hydroxylated β-Ga2O3(010), with 5.8 terminal OH and 5.8 bridging OH per nm², N atom (in C8H26HfN4; bonded to 2 C and Hf; one of 2 alike) of reacted Hf(NMe2)4 (turned into C8H26HfN4 (with H2 from the slab, on O)), coverage 0.73 per nm² by r2SCAN+rVV10 (remark: other products may be lower) -> N–C bond length 1.45 Å, N–Hf bond length 2.09 Å, vertical distance above the highest heavy atom of the adsorbate-free surface 2.6 Å
the gas-phase dissociative ionization e⁻ + CoCp(PF3) → CoCp + PF3⁺ + 2 e⁻ by PBE0-D3(BJ)//ωB97X-D3(BJ) (remark: not checked against measurements) -> thermochemical threshold Eth(0 K) 13.08 eV